Simulation summary

- CdHgSSe [R3m], (11-20)-oriented surface, thickness t = 4.3 Å: PET-OMat-S (machine-learned potential) γ<sub>surf</sub> 0.17 J/m2
- full-Heusler LiIrGa<sub>2</sub>, (110)-oriented surface, thickness t = 4.3 Å: LDA (remark: doubtful: it includes the strain energy of another functional's geometry) γ<sub>surf</sub> 1.36 J/m2
- Mn4Cu [R-3m], (10-11) surface, 8.5 Å film: PET-OMat-S (machine-learned potential) γ<sub>surf</sub> 2.38 J/m2
- ScHfCo<sub>2</sub> [Fm-3m], (110)-oriented surface, thickness t = 8.9 Å: PET-OMat-S (machine-learned potential) γ<sub>surf</sub> 1.59 J/m2
- AlBNSb [R3m], (11-20)-oriented surface, thickness t = 6.8 Å: PET-OMat-S (machine-learned potential) γ<sub>surf</sub> 0.41 J/m2
- TiTaCoAl3 [Amm2], (010) surface, 3.8 Å film: LDA (remark: doubtful: it includes the strain energy of another functional's geometry) γ<sub>surf</sub> 2.05 J/m2
- TaWMoP3 [Amm2], (010) surface, 6.5 Å film: PBEsol γ<sub>surf</sub> 2.64 J/m2
- hexagonal Laves phase ScOs<sub>2</sub>, (10-10)-oriented surface, thickness t = 8.9 Å: PET-OMat-S (machine-learned potential) γ<sub>surf</sub> 2.33 J/m2
- TiPtSi [F-43m], (110)-oriented surface, thickness t = 8.3 Å: rev-vdW-DF2 (remark: doubtful: it includes the strain energy of another functional's geometry) γ<sub>surf</sub> 2.34 J/m2
- AuCuGe<sub>2</sub> [P-3m1], (10-10)-oriented surface, thickness t = 10.3 Å: PET-OMAD-S (machine-learned potential) γ<sub>surf</sub> 0.82 J/m2
- WMoN [P2/m], (110)-oriented surface, thickness t = 4.9 Å: r2SCAN γ<sub>surf</sub> 1.84 J/m2
- Te<sub>5</sub>Se [C2], (100)-oriented surface, thickness t = 5.8 Å: PBE γ<sub>surf</sub> 0.34 J/m2
- CoNi3Si4 [P21/m], (100) surface, 7.7 Å film: PBE γ<sub>surf</sub> 1.85 J/m2
- SnP [P-3m1], (11-20) surface, 4.2 Å film: LDA (remark: doubtful: it includes the strain energy of another functional's geometry) γ<sub>surf</sub> 0.62 J/m2
- AgAuTe [Cmcm], (100)-oriented surface, thickness t = 4.4 Å: PBEsol+D3(BJ) (remark: doubtful: it includes the strain energy of another functional's geometry) γ<sub>surf</sub> 0.83 J/m2
- LaB<sub>12</sub> [Fm-3m], (001)-oriented surface, thickness t = 11.4 Å: r2SCAN (remark: doubtful: it includes the strain energy of another functional's geometry) γ<sub>surf</sub> 3.37 J/m2
- PtPdGeSi [Pmc2<sub>1</sub>], (010)-oriented surface, thickness t = 6.2 Å: PBE γ<sub>surf</sub> 1.60 J/m2
- YInN<sub>2</sub> [P4/mmm], (110)-oriented surface, thickness t = 9.5 Å: PBEsol γ<sub>surf</sub> 0.93 J/m2
- hcp Fe [P63/mmc], (11-20) surface, 4.9 Å film: SevenNet-l3i5 (machine-learned potential) γ<sub>surf</sub> 1.86 J/m2; vs lab value: Fe (phase not stated): mean surface energy 2.1 J/m² (generally measured just below melting point)
- B1 PbTe, (110)-oriented surface, thickness t = 13.9 Å: PBE γ<sub>surf</sub> 0.24 J/m2
- MgCd<sub>3</sub>O<sub>4</sub> [Amm2], (010)-oriented surface, thickness t = 8.6 Å: r2SCAN γ<sub>surf</sub> 0.91 J/m2
- La2ScAlO6 [R-3], (11-20) surface, 8.4 Å film: PBE γ<sub>surf</sub> 0.99 J/m2
- GaAlP2 [P3m1], (11-20) surface, 11.5 Å film: revPBE (remark: doubtful: it includes the strain energy of another functional's geometry) γ<sub>surf</sub> 0.64 J/m2
- Ga<sub>3</sub>AsSb<sub>2</sub> [I-4m2], (100)-oriented surface, thickness t = 4.2 Å: PET-OMAD-S (machine-learned potential) γ<sub>surf</sub> 0.48 J/m2
- rock-salt NaF [Fm-3m], (001)-oriented surface, thickness t = 9.4 Å: PBE γ<sub>surf</sub> 0.27 J/m2
- CdHgZn<sub>3</sub>S<sub>5</sub> [R3m], (11-20)-oriented surface, thickness t = 7.8 Å: PBEsol γ<sub>surf</sub> 0.34 J/m2
- MnP-type PtGe [Pnma], (100) surface, 5.7 Å film: PBE (remark: doubtful: it includes the strain energy of another functional's geometry) γ<sub>surf</sub> 1.19 J/m2
- B1 BaS, (110)-oriented surface, thickness t = 17.8 Å: SevenNet-l3i5 (machine-learned potential) γ<sub>surf</sub> 0.58 J/m2
- NaSrAs [P-62m], (10-10)-oriented surface, thickness t = 13.5 Å: MACE-MPA-0 (machine-learned potential) γ<sub>surf</sub> 0.65 J/m2
- NiAs-type CrSb [P6<sub>3</sub>/mmc], (11-20)-oriented surface, thickness t = 8.0 Å: PBE γ<sub>surf</sub> 1.02 J/m2
- PdPtTe<sub>2</sub> [R3m], (11-20)-oriented surface, thickness t = 4.0 Å: PET-MAD-S 1.6 (machine-learned potential) γ<sub>surf</sub> 0.57 J/m2
- hcp Re [P63/mmc], (11-20) surface, 12.4 Å film: PET-MAD-S 1.6 (machine-learned potential) γ<sub>surf</sub> 3.54 J/m2